[r²SCAN+rVV10] octafluorocyclobutane adsorbed on bare Cu(111), associative (non-dissociative) adsorption at 1.14 nm⁻²: d_min(F_ads···Cu_surf), nonbonded = 3.02 Å